formula & space group & case & method & remark & result \\
\hline
bare (0001)-oriented cobalt surface & - & C atom (in C7H10Pt; bonded to 3 H and Pt) of reacted Pt(MeCp)Me3 (split into C7H10Pt (on Co) and 2 × CH3 (on Co)), adsorbate coverage of 1.19 per nm² & PBEsol ΔSCF on r2SCAN+rVV10 geometries & not checked against measurements; other products may be lower & ΔE$_B$(C 1s) relative to C bound to 3 H and Pt in Pt(MeCp)Me3 vapor, vacuum-referenced by adding the adsorbate-free surface's work function -0.98 eV \\
WF6 adsorbed on a free monolayer of h-BN & - & coverage 0.74 per nm², intact & HSE06-D3//r2SCAN+rVV10 & not checked against measurements & E$_{ads}$ (negative for stable adsorption) -0.30 eV \\
Si(100)-(2×1), with one H on each dimer atom & - & etch step (*Si)SiCl3 + Cl(g) → *Si• + SiCl4(g) (Cl• breaking the last Si-Si back bond; once the site has reacted with 2 HCl), 1.18 nm² cell & HSE06-D3(BJ)//r2SCAN+rVV10 & this method missed its lab check on barriers; a barrierless path may exist; its electronic state is in doubt; semilocal DFT tends to lower or remove radicals' barriers; the saddle covers only a later part of the step; without the halogen atom's spin-orbit coupling & TS energy relative to separated reactants -0.84 eV \\
the reaction Al(acac)Cl* → Al(acac)* + Cl* on Al/Ir-terminated IrAl(110) & - & acac: acetylacetonate & harmonic transition-state theory on optB88-vdW//rev-vdW-DF2 & the same calculation in rev-vdW-DF2 missed its lab check on barriers & log10 of the forward rate constant in s⁻¹ at 200 °C 6.0; log10 of the forward rate constant in s⁻¹ at 300 °C 7.6; log10 of the forward rate constant in s⁻¹ at 400 °C 8.8; log10 of the site-normalized backward rate constant in s⁻¹ at unit coverages, 300 °C 9.4 \\
free pair of neutral osmium and bismuth atoms & - & most stable electronic state found, E = 0 for the dissociated atoms & scalar-relativistic Hartree-Fock & not checked against measurements; lacks spin-orbit coupling, which matters here & interatomic potential energy U(r) at r = 1.2 Å 163.8 eV; interatomic potential energy U(r) at r = 1.3 Å 109.6 eV; interatomic potential energy U(r) at r = 1.4 Å 73.81 eV; interatomic potential energy U(r) at r = 1.5 Å 49.73 eV; interatomic potential energy U(r) at r = 1.6 Å 33.63 eV; interatomic potential energy U(r) at r = 1.8 Å 14.36 eV \\
polar orthorhombic (Pca21) Hf$_{0.5}$Zr$_{0.5}$O$_2$ with Sc on 12.5% of the cation sites and compensating vacancies on 3.12% of the O sites & - & cell and ions relaxed to zero stress, single Hf$_{14}$Zr$_{14}$Sc$_4$O$_{62}$ SQS cell & HSE06 on r2SCAN+rVV10 geometries & not checked against measurements & calculated band gap (counting any defect levels) 5.25 eV \\
Ti(0001)-supported Ru6 cluster & - & no reaction with the surface & r2SCAN+rVV10 & this method missed its lab check; the slab's magnetism may be an artefact & energy of the heaped or upright form less the flat-lying form 7.92 eV \\
gaseous H3PO4⁺ & - & doublet, cation of: phosphoric acid & ωB97X-D3(BJ) & - & algebraically smallest Hirshfeld charge of an individual OH moiety 0.10 e; maximum Hirshfeld partial charge among the OH groups 0.12 e; net Hirshfeld charge on the P atom 0.69 e; net Hirshfeld charge on the oxygen atom carrying no hydrogen atoms -0.02 e; lowest OH group spin population (Hirshfeld) 0.00; highest Hirshfeld spin population on one OH group 0.08 \\
reactant complex of the gas-phase abstraction Cu(acac)2 + OH → Cu(CH3C(O)CHC(CH2)O)(acac) + H2O & - & triplet; acac: acetylacetonate & ωB97X-D3(BJ) & - & carbon–hydrogen distance for the bond that the reaction cleaves 1.10 Å; C-H MBO (bond broken on reaction) 0.95; distance between the O and H atoms that become bonded in the reaction 3.69 Å; O-H Mayer bond order (bond formed by the reaction) 0.00 \\
gaseous Ti(OtBu) & - & name: (tert-butoxo)titanium & binary-encounter-Bethe (BEB) theory on Hartree-Fock orbitals with an ωB97M-V threshold & not checked against measurements; Hartree-Fock's electronic state may differ from DFT's; a ground state's spin is unsure & peak electron-impact TICS 16.3 Å²; energy of the electron-impact ionisation cross-section maximum 72 eV \\
gaseous ZnCl(StBu) & - & name: (tert-butanethiolato)chlorozinc & binary-encounter-Bethe (BEB) theory on Hartree-Fock orbitals with an ωB97M-V threshold & not checked against measurements & total electron-impact ionization cross section at 70 eV 19.4 Å²; total electron-impact ionization cross section at 100 eV 18.9 Å²; total electron-impact ionization cross section at 200 eV 15.0 Å²; total electron-impact ionization cross section at 500 eV 8.99 Å²; total electron-impact ionization cross section at 1000 eV 5.53 Å² \\
clean Si(001)-2×1 & - & reaction BH3(g) → BH2* + H* (dissociative adsorption; BH2 goes to the Sb atom and H to the Si atom) at the two atoms of one dimer (bare Si and bare Sb), 2.36 nm² cell & r2SCAN+rVV10 & - & TS distance between the B and Sb atoms that become bonded 2.40 Å; TS distance between the H and Si atoms that become bonded 1.56 Å; TS bond length of the B–H bond that is cleaved 1.54 Å; lower-bound estimate of the transition structure's imaginary frequency 442 cm-1 \\
gaseous SiCl2(PH3) & - & name: dichloro(phosphine)silicon & ωB97M-V//ωB97X-D3(BJ) & not checked against measurements & VIE 8.63 eV; adiabatic ionization energy (AIE) 7.93 eV; AEA (anion consists of loosely bound fragments) 0.98 eV; VDE of the anion (dissociated into weakly bound fragments) 1.44 eV \\
gaseous TaF(OH)⁻ & - & triplet, anion of: fluoro(hydroxo)tantalum & B2GP-PLYP-D3(BJ)//ωB97X-D3(BJ) & the singlet is spin-contaminated, so the true gap is probably about twice this; a ground state's spin is unsure & ΔE(triplet → singlet) excluding zero-point energy 0.20 eV \\
SeZn & - & interstitial Co ($\mathrm{Co_{i}}$), chemical potentials referenced to the elemental phases & r2SCAN with HSE06 band edges & a lower state may be missing; not checked against measurements & energy of defect formation with the Fermi level at the gap centre 1.73 eV; preferred defect charge q with the electron chemical potential at mid-gap 1 e \\
Au$_7$Ge$_2$K$_4$ & R-3m & structure optimized with r2SCAN & r2SCAN + spin-orbit coupling + Boltzmann transport with a constant mean free path & not checked against measurements & [ρ(B) − ρ(0)]/ρ(0) (orbital, B ⊥ J, mean of three axes, Bλ = 100 T nm) 1.3 %; [ρ(B) − ρ(0)]/ρ(0) (orbital, B ⊥ J, mean of three axes, Bλ = 1000 T nm) 34 %; longitudinal orbital magnetoresistance Δρ/ρ at Bℓ = 100 T nm, averaged over three axes 0.85 %; longitudinal orbital magnetoresistance Δρ/ρ at Bℓ = 1000 T nm, averaged over three axes 28 % \\
the gas-phase ion-pair formation e⁻ + nPrNH2 → CH3CH2CHNH2⁺ + H⁻ + e⁻ & - & parent molecule: propylamine & r2SCAN-D4//ωB97X-D3(BJ) & not checked against measurements & thermodynamic threshold (T = 0 K) 8.62 eV \\
brookite TiO2 with 2 Al for Ti and 2 Ta for Ti in 8 formula units & - & minimum-energy configuration among those examined, at zero applied stress & r2SCAN+rVV10 & this method missed its lab check; these methods wrongly put other TiO2 phases below rutile; the brookite cell's phonons weren't tested & energy with the rutile phase taken as zero -18.1 meV per formula unit \\
GaN & - & interstitial O ($\mathrm{O_{i}}$), charge -1, spin 1/2, about Cs symmetry, nucleus: O with 3 Ga at 1.80 to 2.11 Å, part of the defect, 2.1 Å from the atom with the most spin & HSE06 hybrid DFT & this charge is never the stable one & a$_{iso}$(¹⁷O) -85.1 MHz; anisotropic ¹⁷O hyperfine coupling constant b (A∥ = a + 2b) -45.6 MHz; net spin within the atom's Voronoi cell 0.268 electrons; s-orbital spin population in the atom's PAW sphere 0.012 electrons; net p-electron spin within the atom's projector augmented-wave sphere 0.233 electrons \\
amorphous InGaZnO4 & - & O atom (bonded to 1 In, 1 Ga and 2 Zn; 2.58 Å from the defect) at an O vacancy holding one H (charge -1; as H on metal; the missing O was bonded to 1 In, 1 Ga and 2 Zn; nearest metals Ga at 2.0 Å, In at 2.1 Å, Zn at 2.3 Å, Zn at 2.4 Å and In at 3.6 Å) & LAK on r2SCAN geometries & such values missed their lab check; a learned potential made the glass; it may ionize in a larger cell; metals trap two of the electrons, and in HSE06 such forms are almost never as stable as charge +1 & NQCC C_Q for ¹⁷O 2.64 MHz \\
an extra Mo atom in hydrogenated amorphous silicon carbide (SiC:H) with 42% H & - & charge 0, mean over cells' lowest sites & PBEsol on r2SCAN geometries & not checked against measurements; the glass is a bond-switching model & E$_{sol}$ (ref. bulk Mo) 2.28 eV; incorporation energy relative to an isolated Mo atom -4.84 eV \\
Si–F bond cleavage in Si(OH)$_2$F-F by OH⁻ in aqueous solution & - & 3 additional explicit waters, etchant concentration 1 mol/L, associative mechanism, alternative to the lowest-energy path located & LC-ωPBE-D3(BJ)/SMD//B3LYP-D4 & this method missed its lab check & Gibbs free energy of activation ΔG‡ at 25 °C for the greatest climb from the reactants or any previously reached minimum 55.7 kJ/mol \\
wurtzite Al0.83Sc0.17N with Lu on 4.17% of the cation sites & - & stress-free, one quasi-random Al38Sc8Lu2N48 cell, lowest unconstrained path found for polarization reversal in 48 formula units & r2SCAN+rVV10 & - & saddle-point volume per cation site 22.65 Å³; c/a ratio at the transition state 1.565; calculated band gap (at the transition state) 3.59 eV \\
amorphous SiO$_2$ surface bearing 4.1 Si-CH$_3$ groups per square nanometer & - & etch step (*O)2Si(CH3)2 + HCl(g) → (*O)SiCl(CH3)2 + *OH (HCl breaking the Si-O back bond), at the silicon atom that originally has 1.64 and 1.65 Å Si-O bonds and 1.84 and 1.85 Å Si-C bonds, losing the 1.65 Å bond, 1.45 nm² per cell & transition-state theory on rev-vdW-DF2//r2SCAN+rVV10 & r2SCAN+rVV10 missed its lab check on barriers; may include the release of crowding strain; one patch of a glass that a learned potential made; one site of one small amorphous model & log10(r/s⁻¹) for barrier crossing per vacant site from the gas at 1 Torr and 25 °C -15.8; log10(r/s⁻¹) for barrier crossing per vacant site from the gas at 1 Torr and 250 °C -8.0; log10(r/s⁻¹) for barrier crossing per vacant site from the gas at 1 Torr and 600 °C -3.7; decadic logarithm of the barrier-crossing rate constant in s⁻¹ from the adsorbed state at 25 °C -11.3; decadic logarithm of the barrier-crossing rate constant in s⁻¹ from the adsorbed state at 250 °C -1.5; decadic logarithm of the barrier-crossing rate constant in s⁻¹ from the adsorbed state at 600 °C 3.6 \\